With r2SCAN ΔSCF on r2SCAN+rVV10 geometries, we obtain for a surface Ir atom (bonded to 9 Ir, and to Cl of the adsorbate; 1.2 Å below the adsorbate-free surface's top heavy atom) beside intact adsorbed SiH3Cl on Ir(111)-(2×2) with 0.25 ML of O in fcc sites (coverage 0.98 per nm²) (remark: its lab check passed, but had no case like this; at best metastable, as a reacted form is lower) an Ir 4f7/2 core-level binding energy (CLBE, Fermi-level reference, aligned to one measured peak) of 60.32 eV, an Ir 4f7/2 BE shift from the substrate signal of -0.49 eV, an initial-state Ir 4f7/2 chemical shift referenced to the substrate signal of -0.50 eV and a final-state contribution to the Ir 4f7/2 core-level shift relative to the substrate peak of 0.01 eV.